First-principles data

crystal	space group	case	theory	remark	result
amorphous Si₃N₄ with 4.3×10¹⁴ cm⁻² NH₂ and 4.3×10¹⁴ cm⁻² NH	-	reaction [C6H4S]H* + RuO4 → [C6H4S]ORuO2(OH)* at a full inhibitor layer of benzenethiol (bound by PhSH + NH2* → C6H5S* + NH3; 3.4 per nm²), A = 1.16 nm², P = 10 Pa	transition-state theory on r²SCAN+rVV10	not checked against measurements; its edge-sharing tetrahedra may be unusually reactive; one patch of a glass that a learned potential made; the slab has a lower form; with estimated vibrations	kB T² d ln k/dT for the reaction from the adsorbed state at 250 °C 0.70 eV; log10 of the attempt frequency for reaction from the adsorbed state in s⁻¹ at 250 °C 12.0; decadic logarithm of the rate coefficient in s⁻¹ for reaction out of the adsorbed state at 250 °C 5.2; log kb (base 10, backward reaction, s⁻¹) at 250 °C -5.8; log10 of the reaction probability per impingement at T = 250 °C -7.6
gas-phase reaction VCl3(OSiMe3) → VCl3 + OSiMe3	-	-	PBE0-D3(BJ)	not checked against measurements	BDE at 298 K 375.9 kJ/mol; reaction entropy at a temperature of 298 K and a pressure of 1 bar 179 J/(mol K)
gas-phase reaction InF2Cl → InFCl + F	-	-	a collision-limit estimate on r²SCAN-D4//PBE0-D3(BJ)	not checked against measurements	upper limit of log10 k∞ (k∞ in s⁻¹) at 200 °C -29.7; upper limit of log10 k∞ (k∞ in s⁻¹) at 300 °C -21.5; upper limit of log10 k∞ (k∞ in s⁻¹) at 400 °C -15.8
gas-phase protolysis Pt(acac)2 + CH3OH → Pt(CH3O)(acac) + Hacac	-	Hacac: acetylacetone (enol), acac: acetylacetonate	ωB97X-D3(BJ)	-	d(Pt-O) for the reacting bond of reactant 1 1.99 Å; first-reactant Mayer bond order for the Pt–O bond that undergoes reaction 1.21; Hirshfeld charge q_Pt in reactant 1 0.34 e; R_H–O (reacting bond in reactant 2) 0.96 Å; second-reactant Mayer bond order for the H–O bond that undergoes reaction 0.98
GaInO₄Zn	R3m, rhombohedral	O vacancy, ordered configuration, O site (3 Ga, 1 Zn neighbors), charge state q = 0, n_def = 1 × 10²⁰ cm⁻³	HSE06 (partly with r²SCAN force constants) + T-matrix and Boltzmann transport	the same calculation in r2SCAN missed its lab check; the real, disordered material conducts heat much less well; a lower structure may have been missed; this charge state may not be the stable one	mean phonon relaxation rate due to defect scattering at 0.5 THz 0.016 ns⁻¹; mean phonon relaxation rate due to defect scattering at 1 THz 0.25 ns⁻¹; mean phonon relaxation rate due to defect scattering at 1.5 THz 1.3 ns⁻¹; mean phonon relaxation rate due to defect scattering at 2 THz 5.8 ns⁻¹; mean phonon relaxation rate due to defect scattering at 3 THz 53 ns⁻¹; mean phonon relaxation rate due to defect scattering at 4 THz 27 ns⁻¹
P on the Al site at the Σ3 (111)[1-10] symmetric tilt grain boundary of CsCl-type RuAl	-	6.49 at/nm² of solute	r²SCAN + Landauer transport	this method missed its lab check on pure metals' clean boundaries; may not be converged	solute contribution to the specific grain boundary resistance 0.2 fΩ m²; area-specific resistance 1.71 fΩ m²; mean electron reflection probability 70.3 %; ballistic Landauer conductance per unit area 0.4118 ×10¹⁵ S/m²
diamond cubic Si	Fd-3m	Ni on Si's site, charge -1, spin 1/2, about Cs symmetry, nucleus: Ni with 4 Si at 2.23 to 2.27 Å, part of the defect and with the most spin	r²SCAN on HSE06 geometries	transition-metal guests' couplings missed their lab check; not the lowest state that a search found; the ground state is unsure; much of the isotropic part may be the PAW potential's error; the orbital term is left out, and may be large	isotropic ⁶¹Ni hyperfine interaction 14.5 MHz
adsorbate-free Mo(110)	-	C atom (in C6H13S; bonded to 2 H, C and S) of reacted HexSH (split into C6H13S (on Mo) and H (on Mo)), surface concentration Γ = 0.89 nm⁻²	PBEsol ΔSCF on r²SCAN+rVV10 geometries	its lab check passed, but had no case like this; other products may be lower	C 1s core-electron binding energy (CEBE) from EF on a scale anchored to one measured line 284.97 eV
zinc-blende CSi	-	substitutional cadmium on the silicon site (CdSi)	DD-RSH-CAM	-	photoluminescence linewidth at 300 K for recombination of a conduction-band electron with the defect in charge state 0 0.35 eV
CH₃-terminated α-cristobalite SiO₂(101) (4.9 Si-CH₃/nm²)	-	surface C atom (bonded to 3 H and Si; 0.5 Å below the surface's top heavy atom; one of 4 alike)	PBEsol ΔSCF on r²SCAN+rVV10 geometries	its lab check passed, but had no case like this	C 1s CEBE (vs. vacuum, calibrated to one measured line) 289.21 eV
gaseous ZnEtBr⁻	-	doublet, anion of: bromo(ethyl)zinc	ωB97X-D3(BJ)	-	Hirshfeld charge on Zn -0.03 e; q_Hirshfeld(Et) -0.43 e; Hirshfeld charge on Br -0.54 e; net Hirshfeld spin population at the Zn site 0.74; Hirshfeld spin population summed over the atoms of the ethyl ligand 0.17; net Hirshfeld spin population at the Br site 0.08
oxygen vacancy point defect in non-crystalline In₂O₃	-	number of atoms: 180, sample index: 2, Fermi level: CBM, reference: ½O₂	HSE06	a learned potential made the glass; not checked against measurements; corrected for the glass's own relaxation	E_form,min + E_mig (long-range), charge +2 2.02 eV
*CCHCHCCHCHC + *O → *CCHCHCCHCC + *OH on Rh(211)	-	-	harmonic transition-state theory on r²SCAN+rVV10//rev-vdW-DF2	the same calculation in rev-vdW-DF2 missed its lab check on barriers; the slab's lower magnetic state isn't used	log10 of the forward rate constant in site⁻¹ s⁻¹ at 200 °C and unit coverages -0.8; log10 of the forward rate constant in site⁻¹ s⁻¹ at 300 °C and unit coverages 1.6; log10 of the forward rate constant in site⁻¹ s⁻¹ at 400 °C and unit coverages 3.3; lg(k_rev/s⁻¹) at 300 °C, site-normalised, unit coverages 4.2
wurtzite AlN with Ca on 6.25% of the cation sites and compensating vacancies on 2.08% of the N sites	-	fully relaxed, single Al₄₅Ca₃N₄₇ SQS, single domain	LDA	not checked against measurements	elastic stiffness C11 334 GPa; elastic stiffness C12 128 GPa; elastic stiffness C13 99 GPa; elastic stiffness C33 285 GPa; elastic stiffness C44 99 GPa
gas-phase dissociative electron attachment e⁻ + SnH(OMe) → Sn(OMe) + H⁻	-	-	ωB97M-V//ωB97X-D3(BJ)	not checked against measurements	reaction threshold energy from thermochemistry at 0 K 1.92 eV
isolated slab with 6 metal-atom layers built from bulk P21/c ZrO₂ in the (001) orientation	-	NH substituted for O on both faces, 1 per face per 27 Å² cell	r²SCAN on r²SCAN+rVV10 geometries	not checked against measurements	γ_surf (mean of both faces, relative to the crystal and free NH3 and H2O at 0 K) 2.27 J/m^2; E_rel w.r.t. bulk monoclinic P21/c, NH₃(g) and H₂O(g) at 0 K 634.6 meV per cation; reaction energy relative to the bare film per O replaced by NH, with NH₃ consumed and H₂O released (negative if favorable) 1.161 eV
alpha-Al2O3	R-3c	N on O's site next to a vacancy of Al, charge -3, spin 1/2, about C1 symmetry, nucleus: Al with 1 N at 1.83 Å and 5 O at 1.86 to 1.99 Å, 1.83 Å from the atom with the most spin	DD-PBE0 on HSE06 geometries	-	²⁷Al quadrupolar coupling constant -11.3 MHz; net spin within the atom's Voronoi cell 0.003 electrons
thermal ALD of Ru on Ru(0001) from Ru(C6H6)(chd), then H2	-	doses: 10 Pa for 2 s then 100 Pa for 10 s, with 5 s purges, chd: 1,3-cyclohexadiene	a mean-field microkinetic model on r²SCAN+rVV10//rev-vdW-DF2 (worse than guessing on published processes)	this model missed its lab check; the model has no sink for the precursor's carbon, so any that stays limits growth; unlimited, CVD-like growth from an endless supply of gas, with solid C favoured	net Ru growth per cycle at 100 °C 120 atoms/nm²
(2×2)-O_fcc/Ir(111) at θ_O = 0.25	-	surface Ir atom (bonded to 9 Ir, and to Si of the adsorbate; 1.2 Å below the adsorbate-free surface's top heavy atom) beside intact adsorbed SiH2, surface concentration Γ = 0.98 nm⁻²	r²SCAN ΔSCF on r²SCAN+rVV10 geometries	its lab check passed, but had no case like this; at best metastable, as a reacted form is lower; a bond of the surface opens	Ir 4f7/2 core-electron binding energy (CEBE) from EF on a scale anchored to one measured line 60.28 eV; Ir 4f7/2 binding energy shift relative to the substrate peak -0.53 eV; Ir 4f7/2 CLS in the initial-state approximation, relative to the substrate peak -0.73 eV; final-state relaxation term in BE(Ir 4f7/2) − BE(substrate Ir 4f7/2) 0.20 eV
gas-phase reaction SiHCl3 + HF → SiHFCl2 + HCl	-	-	PBE0-D3(BJ)	-	reaction enthalpy ΔHr at T = 298 K -40.9 kJ/mol; reaction entropy at a temperature of 298 K and a pressure of 1 bar 10 J/(mol K)
the gas-phase dissociative ionization e⁻ + Cu(CO)2 → Cu(CO) + CO⁺ + 2 e⁻	-	-	CCSD(T)//ωB97X-D3(BJ)	not checked against measurements	reaction threshold energy from thermochemistry at 0 K 15.18 eV
loss of one F atom from adsorbed Ti(NH)F₃ to the N/Ti-terminated TiN(100) surface, leaving Ti(NH)F₂* and F*	-	-	RPBE//rev-vdW-DF2	-	Ea from the adsorbed reactant 1.34 eV
elementary step MoOBr* + * → MoO* + Br* on Mo₃Si(110) with Si termination	-	-	r²SCAN+rVV10//rev-vdW-DF2	this method puts whole depositions too far uphill	ΔEr (each adsorbed species calculated separately) 0.69 eV
reaction TaCl₄(g) + e⁻ → TaCl₃(g) + Cl⁻(g)	-	-	r²SCAN-D4//ωB97X-D3(BJ)	not checked against measurements; a ground state's spin is unsure	reaction threshold energy from thermochemistry at 0 K 0.87 eV